DFT results

With HSE, we obtain for the (010) facet of monoclinic Zr2CoGa (P21/m, no. 11) (5.6 Å thick film) a calculated E_g of 0.00 eV.

Calculations on monoclinic Hf5Zr2N2 (C2/m, no. 12) with PET-OMat-S (machine-learned potential) (remark: without LO-TO splitting) yield a maximum zone-center phonon frequency (no LO-TO splitting) of 509 1/cm.

With LDA+U+SOC, we obtain for substitutional Gd on the Zr site in rock-salt zirconium monocarbide (Fm-3m, no. 225) (1 of 16 replaced) an electronic DOS in a window of about ±0.4 eV centered on the Fermi energy of 0.172 states/eV per atom, a total spin magnetic moment of the cell of 6.951 μ_B, a largest atomic spin magnetic moment of 6.823 μ_B and a maximum absolute site-resolved orbital moment m_orb of 0.006 μ_B.

Calculations on the (110) facet of tetragonal ScTiO (P4/nmm, no. 129) (6.6 Å thick film) with LDA yield a vacuum work function of 2.75 eV.

With HSE, we obtain for substitutional Se on the Ga site in tetragonal Ga2S2Te (I41md, no. 109) (1 of 12 replaced) a substitution energy E_sub of 3.43 eV.

With GGA-PBEsol, we obtain for the (10-10) facet of hexagonal MgCuSb (P63mc, no. 186) (7.5 Å thick film) a calculated E_g of 0.00 eV.

With HSE06+D3, we obtain for a 2D form of trigonal Li2H6PtO6 (P-3, no. 147) (1-layer-thick film) a geometric thickness (center to center of the outermost atoms) of 3.628 Å and a lattice parameter a of 5.294 Å.

Calculations on substitutional Mn on the Te site (4-fold site) in tetragonal Ga2Te5 (digallium pentatelluride) (I4/m, no. 87) (1 of 20 replaced) with LDA yield a total spin magnetic moment of the cell of 5 μ_B and a largest atomic spin magnetic moment of 4.787 μ_B.